r2SCAN meta-GGA run on Bi2 O6 Sr1 (P6₃/mcm) finished: enthalpy of formation = -1.48 eV atom⁻¹
r2SCAN+rVV10 run on As3 Ga1 In2 (001) surface (I-4m2), outermost layer half a plane of Ga, subsurface As finished: surface energy σ = 0.88 J m⁻²
HSE06 hybrid DFT run on Ba1 F7 Nb1 (10-1) surface (P2₁/m), outermost layer F, subsurface 2 F, F, Nb, Ba and 2 F, from the bulk band edges finished: EA = 3.87 eV
HSE06 hybrid DFT run on paralstonite Ba₀.₅Ca₀.₅CO₃, La_Ca defect finished: (1+/1-) thermodynamic transition level above the valence band edge = 4.27 eV, (1+/1-) thermodynamic transition level below the conduction band edge = 1.83 eV
HSE06 hybrid DFT run on monoclinic zirconium dioxide (P2₁/c), Y_Zr–Hᵢ finished: binding energy of the complex for EF = Ev + Eg/2 (positive means attraction) = 0.34 eV, binding energy of the complex for n-type limit, EF = Ec (positive means attraction) = -0.10 eV, binding energy of the complex for neutral pair from neutral constituents (positive means attraction) = 4.87 eV
r2SCAN+rVV10 with HSE06 band edges run on Cu2 Mg1 Si1 Te4 (I-42m), F_Te defect, under the most favorable growth conditions for the defect finished: formation energy E_f of the defect with charge +1 for a Fermi level at the top of the valence band = 2.02 eV, formation energy E_f of the defect with charge -1 for a Fermi level at the top of the valence band = 3.53 eV
r2SCAN+rVV10 run on KCuS (Pnma), self-trapped electron (remark: no self-trapped carrier was found) finished: self-trapping energy EST = 0.00 eV
PBE0 run on zircon-type hafnium orthosilicate, La_Hf–P_Si (remark: La_Hf–P_Si(-4) has rearranged away from the named sites; some electrons of La_Hf–P_Si(-4) may be the host's own; La_Hf–P_Si(-4) may not be converged) finished: (2-/4-) thermodynamic transition level above the valence band edge = 7.20 eV
r2SCAN meta-GGA run on B1 P1 Si2 (101) surface (I-42d), outermost layer Si, subsurface P, from the bulk band edges finished: E_vac − E_VBM = 4.87 eV
r2SCAN+rVV10 with HSE06 band edges run on Ba1 Hg1 Se2 (Pmc2₁), Li_Hg defect, Wyckoff position 2b at (0.5, 0.14, 0.51), most favourable chemical potential limit for the defect finished: formation energy E_f of the defect with charge +1 for a Fermi level at the top of the valence band = 0.40 eV, formation energy E_f of the defect with charge 0 for a Fermi level at the top of the valence band = 0.76 eV, formation energy E_f of the defect with charge -1 for a Fermi level at the top of the valence band = 1.21 eV
r2SCAN+rVV10 run on Ba₄GeAsP₃ (P-43n), randomly substituted solid solution finished: mean Ge–As NN distance = 2.49 Å, mean Ge–P NN distance = 2.37 Å
HSE06 hybrid DFT run on ordered Sr₀.₇₅Ca₀.₂₅SnO₃ (010) surface (Pm), outermost layer SrCaO₂, subsurface O, from the bulk band edges finished: E_vac − E_VBM = 5.53 eV
r2SCAN meta-GGA run on Cu1 La1 Pd1 (0001) surface (P-6m2), outermost layer La, subsurface PdCu and, on the other side, outermost layer PdCu, subsurface La finished: γ_avg = 1.22 J m⁻², average isotropic surface stress (positive = tensile) = 0.7 N/m
HSE06 hybrid DFT run on Bi2 Po2 Se1 (R-3m) finished: computed electronic band gap of a single layer = 1.00 eV
r2SCAN+rVV10 with HSE06 band edges run on ordered CuAlTe₁.₅S₀.₅ (C2), N_Te defect, Wyckoff 4c, x = 0.25, y = 0.72, z = 0.76, in the chemical potential limit that most favors the defect finished: formation energy E_f of the defect with charge 0 for a Fermi level at the top of the valence band = 3.21 eV, formation energy E_f of the defect with charge -1 for a Fermi level at the top of the valence band = 3.27 eV
r2SCAN meta-GGA run on Al2 Ni1 Pt2 Zn1 Zr3 (010) surface (Amm2), outermost layer half a plane of Al, subsurface Pt and, on the other side, outermost layer half a plane of Al, subsurface ZrNiZn finished: γ_avg = 2.10 J m⁻², average isotropic surface stress (positive = tensile) = 1.1 N/m
r2SCAN meta-GGA run on B1 Pd2 (Pnnm), V_Pd⁰ defect, Pd-rich conditions finished: defect formation energy without geometry optimisation = 2.33 eV, total magnetic moment change ΔM = 0.0 Bohr magnetons
r2SCAN with HSE06 band edges run on Ca4 Ge1 N4 (P2₁/c), V_N defect, on the 4e position, fractional coordinates 0.09, 0.75, 0.51 (remark: further charges may be stable) finished: zero-phonon transition energy for electron capture by the q = +2 defect = 1.62 eV, Franck–Condon shift for electron capture at charge +2 = 0.59 eV, mean energy of the phonons coupled to electron capture by a center of charge +2 = 49 meV, lower bound on the electron–phonon coupling strength (Huang–Rhys S) for electron capture at defect charge +2 = 12.0, classical ΔEb for nonradiative electron capture at charge +2 = 0.45 eV, Eem (radiative e⁻ capture, initial charge +2) = 1.03 eV
r2SCAN+rVV10 run on Cd3 Cl8 Sn1 (R-3m) finished: mean atomic volume = 25.9 Å³/atom
r2SCAN meta-GGA run on magnesium metavanadate (110) surface (C2/c), outermost layer O (out of VO), subsurface V (out of VO) and O finished: computed band gap energy at the crystal face = 2.92 eV
r2SCAN meta-GGA run on ordered zinc-blende Si₀.₅Ge₀.₅, Pt hopping between interstitial positions, net charge 0 finished: migration energy for three-dimensional diffusion = 0.56 eV
r2SCAN+U run on Ta₂V₀.₅Fe₀.₅O₆ (P4₂/mnm), randomly substituted solid solution finished: enthalpy of formation = -2.95 eV atom⁻¹
r2SCAN meta-GGA run on Ge1 O5 Sc2 (110) surface (C2/c), outermost layer O, subsurface Ge finished: position of filled surface states above the valence band edge = 0.59 eV, isotropic surface stress f (tensile positive) = 1.9 N/m
HSE06 hybrid DFT run on alpha-quartz germania (P3₁21), F_O–Hf_Ge finished: binding energy of the complex for F_O¹⁺ + Hf_Ge⁰ → (F_O–Hf_Ge)¹⁺ (positive means attraction) = 0.49 eV
r2SCAN meta-GGA run on LuNiO3 (Imma), (001) surface, ending in half a plane of Lu over half a plane of O, O, half a plane of Lu and 2 Ni finished: isotropic surface stress f (tensile positive) = 1.3 N/m
r2SCAN+rVV10 run on ZnTe (P-3m1) finished: energy per unit area required to peel a layer from the bulk = 15.6 meV Å⁻², E_exfol/atom = 62 meV/atom, exfoliation energy E_exf referenced to a more stable stacking sequence = 15.8 meV Å⁻², ionisation energy of the monolayer = 5.28 eV
r2SCAN+rVV10 run on Bi3 Sr1 (Pm-3m), Bi_Sr–Sr_Bi double antisite, charge: 0 finished: antisite pair formation energy (nearby sites) = 1.90 eV
r2SCAN meta-GGA run on β-gallium(III) oxide (C2/m), V_Ga–V_O (remark: a lower state of v_Ga–v_O(+2) may be missing; v_Ga–v_O can rearrange into a lower defect) finished: metastable (2+/1+) thermodynamic transition level above the valence band edge = 0.17 eV
r2SCAN+rVV10 run on Na2PdCl6 (R-3) finished: mean atomic volume = 22.9 Å³/atom
r2SCAN meta-GGA run on Ge1 Ir1 V1 (110) surface (F-43m), outermost layer Ge1 Ir1 V1, subsurface Ge1 Ir1 V1 finished: surface energy σ = 2.40 J m⁻²
r2SCAN meta-GGA run on In1 O3 Rh1 (001) surface (Pnma), outermost layer 2 O, subsurface O, from the bulk band edges finished: EA = 3.94 eV
r2SCAN with HSE06 band edges run on calcium diselenite (Pbca), Caᵢ defect, under the most favorable growth conditions for the defect (remark: further charges may be stable) finished: formation energy E_f of the defect with charge +2 for a Fermi level at the top of the valence band = -0.57 eV, formation energy E_f of the defect with charge +1 for a Fermi level at the top of the valence band = 1.58 eV, formation energy E_f of the defect with charge 0 for a Fermi level at the top of the valence band = 4.16 eV